Calculated properties

When the band of the O-H stretch of weakly hydrogen-bonded OH bonded to Si (one mode per cell) at the reacting site before the step O-SiMe3* + GaMe3 → O-GaMe2* + SiMe4 (earlier: SiMe3(NMe2) binds at O-H and loses NMe2 as HNMe2) on α-cristobalite SiO2(101) with 4.9 single silanols per nm² (1.6 nm² cell) is calculated with rev-vdW-DF2 (remark: not checked against measurements), the IR intensity per cell with the field normal to the surface is 1.2 km/mol. We ran transition-state theory on HSE06-D3(BJ)//r2SCAN+rVV10 on the etch step HF(g) → F (on 1 In) + H (on 1 O) (HF splitting its H-F bond, starting over In and O) on surface-fluorinated bixbyite In$_2$O$_3$(111) (F coverage: 10.1 atoms/nm²) (1.78 nm² surface cell) (remark: not checked against measurements; a higher saddle may lie on the way; the surface has many forms, and lower ones may exist) and found that its log10 of the reaction rate per free site (s⁻¹) from the gas at 1 Torr and 600 °C is 4.5, its log10 of the first-order rate constant in s⁻¹ for reaction of the adsorbed reactant at 25 °C is 2.2, its log10 of the first-order rate constant in s⁻¹ for reaction of the adsorbed reactant at 250 °C is 6.9 and its log10 of the first-order rate constant in s⁻¹ for reaction of the adsorbed reactant at 600 °C is 9.3. When an O atom (bonded to C and Al; accepting an H bond from N) of intact adsorbed AlMe2(OiPr) on (111)-oriented TiN with one NH on every N site of the next growth layer (θ = 1.08 nm⁻²) is calculated with RPBE ΔSCF on r2SCAN+rVV10 geometries (remark: its lab check passed, but had no case like this; an idealized termination; the hole is probably overscreened in this small cell), the O 1s binding energy (referenced to the Fermi level, calibrated to one measured line) is 531.22 eV. We ran RPBE on r2SCAN geometries on Sb migration by the vacancy mechanism in TiAlN2 (I41/amd) (an ordered alloy, on N's site, paired with a vacancy of N) (remark: not checked against measurements; activation energies built on it missed their lab check) and found that its E$_m$ in the (001) plane is 3.22 eV, its upper limit on the migration energy for diffusion in all three dimensions is 3.39 eV and its highest saddle-point energy for solute jumps, relative to the most stable solute–vacancy pair is 2.31 eV. When INT1 for F⁻-mediated Ti–O bond cleavage in Ti(OH)F$_2$–OTi(OH)$_3$ (TiO$_2$ cluster model) in water (3 further explicit waters, etchant at 1 mol/L, a path on which the metal first binds the new group; at this point: with the bond whole and a new group other than water on the metal) is calculated with B3LYP-D4/C-PCM, the titanium–oxygen separation along the bond to the leaving group is 1.748 angstrom. When Be on Ga's site in zinc-blende GaP (F-43m) is calculated with r2SCAN with HSE06 band edges + a hydrogenic model with r2SCAN's band mass (remark: this method missed its lab check), the charge-state transition level (-/0) referenced to the VBM is 0.06 eV and the charge-state transition level (-/0) under the CBM is 2.20 eV. In the lab, GaP (F-43m) shows a defect level above the valence band of 0.057 eV (for Be, acceptor). We ran DD-PBE0 on HSE06 geometries on a C-on-O substitution neighboring a Sc-on-Hf substitution ($\mathrm{C_{O}}$–$\mathrm{Sc_{Hf}}$) in monoclinic HfO$_2$ (charge 0, spin 1/2, on the O site with 3 Hf at a mean 2.08 Å, about C1 symmetry, nucleus: O with 4 Hf at 2.11 to 2.27 Å, 2.55 Å from the atom with the most spin) (remark: the sign means little, as η is near 1) and found that its nuclear quadrupole coupling constant of ¹⁷O is -1.08 MHz. We ran HSE06 on r2SCAN geometries on SiGe (F-43m) with Zn on 6.25% of the Ge sites (1.5×10²¹ cm⁻³) (ordered alloy, periodic array of neutral dopants, at the undoped r2SCAN lattice, no spin-orbit coupling) (remark: this method missed its lab check) and found that its theoretical band gap change of the undoped host at the same hole concentration in a jellium background is 0.004 eV, its optical effective mass of the undoped host with the same number of holes in a jellium background is 0.387 m0 and its unscreened plasma energy of the pristine host with as many holes and a uniform compensating background charge is 3.23 eV. We ran r2SCAN + T-matrix and Boltzmann transport on a Fe interstitial defect ($\mathrm{Fe_{i}}$) in sapphire (Al$_2$O$_3$) (q = +3, spin 1/2, defects at 1×10²⁶ m⁻³, phonon-electron scattering omitted, mean over crystal directions) (remark: this method missed its lab check on dopants that give free carriers; the defect's scattering is probably a little low; leaves out scattering by the defect's spin or reorientation) and found that its phonon heat conductivity at a temperature of 200 K is 46.7 W/m·K, its phonon heat conductivity at a temperature of 400 K is 21.3 W/m·K and its phonon heat conductivity at a temperature of 600 K is 14.7 W/m·K. When the product complex of the gas-phase protolysis Pt(CH3)3Cp + CH3OH → Pt(CH3O)(CH3)3 + CpH (2S+1 = 1) is calculated with ωB97X-D3(BJ), the r(H–C) for the bond made in the reaction is 1.11 angstrom and the Mayer bond order of the new H–C bond made by the reaction is 0.91. We ran r2SCAN ΔSCF on r2SCAN+rVV10 geometries on a surface Ti atom (bonded to 9 Ti, and to 2 Cl and W of the adsorbate; 0.3 Å above the adsorbate-free surface's top heavy atom; one of 2 alike) beside the adsorbed product of the step WCl5 → WCl4* + Cl* on adsorbate-free Ti (0001) facet (θ = 0.84 nm⁻²) (remark: its lab check passed, but had no case like this; the product may have lower forms) and found that its Ti 2p3/2 binding energy (referenced to the Fermi level, calibrated to one measured line) is 453.81 eV, its ΔE$_B$(Ti 2p3/2) relative to the substrate line is 0.09 eV, its initial-state component of the Ti 2p3/2 binding energy shift with respect to the substrate line is 0.34 eV and its final-state relaxation term in BE(Ti 2p3/2) − BE(substrate Ti 2p3/2) is -0.25 eV. When an O atom (bonded to 4 Zn; 3.10 Å from the defect) at an O vacancy holding one H (charge +1; as H on metal; the missing O was bonded to 1 In and 2 Zn; nearest metals Zn at 1.7 Å, Zn at 1.7 Å, Zn at 2.8 Å, In at 3.0 Å and In at 3.3 Å) in amorphous oxide with a metal composition of In:Ga:Zn = 1:1:4 is calculated with r2SCAN (remark: not checked against measurements; a learned potential made the glass; includes a lasting rearrangement of the glass; without the cell's charged background, about 0.2 eV higher per unit of positive charge; with the core hole its sign may differ), the initial-state O 1s binding energy relative to the average for oxygen in the defect-free film is 0.15 eV and the initial-state chemical shift of the O 1s XPS binding energy from the same atom's defect-free value is -0.49 eV. When an ordered monolayer of the thiol C18H38S (R-SH → RS* + ½ H2, R = octadecyl) on unpassivated θ-TaN(0001), Ta-terminated is calculated with rev-vdW-DF2 (remark: this kind of calculation missed its lab check), the most stable coverage by energy per molecule (among 3.84, 4.48 and 5.38) is 3.84 molecules/nm². We ran r2SCAN+rVV10 on a single Bi adatom at an A step (with a square microfacet) of Ru(0001) (remark: the slab's magnetism may be an artefact) and found that its step attachment energy at the ascending step edge, relative to the terrace (negative if bound to the step) is -1.002 eV. We ran r2SCAN+rVV10 with HSE06 band edges on interstitial B in GeAsSe (Pnna) (remark: a lower state may be missing; a charge may not be stable; a further charge may be stable) and found that its q$_{min}$ (lowest stable charge state) is -3 e. We ran HSE06 on r2SCAN geometries on an O atom (bonded to 2 In and 2 Zn; 2.61 Å from the defect) at an O vacancy with one H 2.4 Å away (charge -1; as H on metal; the missing O was bonded to 3 In and 1 Ga; the metals nearest to the vacant site are Ga at 1.4 Å, In at 1.9 Å, In at 2.1 Å, In at 2.5 Å and Ga at 3.4 Å) in amorphous InGaZnO4 (remark: such values missed their lab check; a learned potential made the glass; it may ionize in a larger cell; metals trap two of the electrons, and in HSE06 such forms are almost never as stable as charge +1) and found that its ¹⁷O quadrupolar coupling constant C_Q is 4.19 MHz. When an Al atom (bonded to 3 C, and to N of the surface) of intact adsorbed AlEt3 on NH$_2$/NH$_3$-terminated AlN(0001) (3:1, one adsorbate on each top Al atom) (θ = 1.00 nm⁻²) is calculated with r2SCAN ΔSCF on r2SCAN+rVV10 geometries (remark: its lab check passed, but had no case like this; the slab has an unscreened polarization field; the slab's own field lowers the top's lines by roughly 0.55 eV against the substrate's), the ΔE$_B$(Al 2p3/2) relative to the substrate line is -1.32 eV and the initial-state component of the Al 2p3/2 binding energy shift with respect to the substrate line is -1.60 eV. When TiSi$_2$ (Fddd) (C54, cell axes b < a < c, all-round equal tensile stress) is calculated with r2SCAN (remark: not checked against measurements; in r2SCAN an instability sets in before the peak; the crystal gives way abruptly), the theoretical strength in hydrostatic tension at the first true-stress peak is 20.8 GPa and the nominal mean linear strain at the stress peak is 9 %. We ran PBEsol ΔSCF on r2SCAN+rVV10 geometries on a C atom (bonded to 3 H and C) of intact adsorbed EtCOOH on bare anatase TiO2(101) (coverage 0.86 per nm²) (remark: not checked against measurements) and found that its ΔE$_B$(C 1s) vs. CH3CH2COOH(g) (C atom bonded to 3 H atoms and to C) is -0.50 eV. We ran HSE06 ΔSCF on r2SCAN geometries on a Si-on-Hf substitution neighboring a Ta-on-Hf substitution ($\mathrm{Si_{Hf}}$–$\mathrm{Ta_{Hf}}$) in ordered Hf$_{0.5}$Zr$_{0.5}$O$_2$ (Pc) (polar orthorhombic phase, Hf and Zr in alternate (001) planes, charge +1, atom: O with 1 Si at 1.70 Å, 2 Zr at 2.20 to 2.39 Å and 1 Hf at 2.79 Å, 1.7 Å from the defect) (remark: such values missed their lab check) and found that its ΔE$_B$(O 1s) relative to the same site in the perfect lattice is 0.48 eV and its O 1s core-level binding energy shift relative to the average over O sites in the perfect crystal is 0.72 eV. We ran PBEsol on perovskite BaZrO$_3$ with 1 Zr substituting for Ba and 1 Ba vacancy per 8 formula units (most stable configuration found, relaxed to zero stress, Pmm2, a$_{pc}$ ≤ b$_{pc}$ ≤ c$_{pc}$) (remark: the same calculation in r2SCAN+rVV10 missed its lab check; the cell is polar, so this may be a frozen ferroelectric's response) and found that its polar soft-mode frequency ω$_{SM}$ along a is 227 1/cm, its soft TO mode frequency for E ∥ b is 216 1/cm, its ω$_{soft}$ (E ∥ c) is 62 1/cm, its proportion of the ionic dielectric response along a arising from the soft phonon is 0.27, its soft-mode dielectric strength normalised to the sum over all polar phonons (E ∥ b) is 0.26 and its Δε$_{soft}$/ε$_{ion}$ along c is 0.20. We ran r2SCAN on Li on Ga's site at the threading mixed (a+c) dislocation in GaN (P63mc) (Burgers vector 1/3⟨11-23⟩, line along [0001], glide plane (1-100), lowest core structure found, one defect per 10.4 Å of line) (remark: not checked against measurements) and found that its charge transition level ε(0/-2) at the dislocation core, relative to the bulk VBM is 1.50 eV, its 0/-1 charge-state transition energy in the bulk crystal, away from the dislocation, referenced to the bulk valence band edge is 0.25 eV and its -1/-2 charge-state transition energy in the bulk crystal, away from the dislocation, referenced to the bulk valence band edge is 0.73 eV. We ran transition-state theory on RPBE with r2SCAN+rVV10's prefactor on one adsorbed Zn atom on an W(110) substrate (remark: the same calculation in r2SCAN+rVV10 missed its lab check on barriers) and found that its surface-diffusion hop rate per path, lowest-barrier direction, 25 °C is 4.7e+08 s⁻¹, its surface-diffusion hop rate per path, lowest-barrier direction, 100 °C is 2.5e+09 s⁻¹, its surface-diffusion hop rate per path, lowest-barrier direction, 250 °C is 1.7e+10 s⁻¹ and its surface-diffusion hop rate per path, lowest-barrier direction, 400 °C is 5e+10 s⁻¹. When the gas-phase protolysis W(OH)Cl5 + H2O → W(OH)2Cl4 + HCl is calculated with transition-state theory with Eckart tunneling on CCSD(T)//ωB97X-D3(BJ) (remark: the same calculation in ωB97M-V missed its lab check on rates; its basis overbinds saddles with such heavy atoms, so the barrier is probably too low), the log₁₀[k$_∞$(100 °C)/(cm³ molec⁻¹ s⁻¹)] is -23.5, the log₁₀[k$_∞$(200 °C)/(cm³ molec⁻¹ s⁻¹)] is -21.6, the log₁₀[k$_∞$(300 °C)/(cm³ molec⁻¹ s⁻¹)] is -20.2 and the log₁₀[k$_∞$(400 °C)/(cm³ molec⁻¹ s⁻¹)] is -19.3.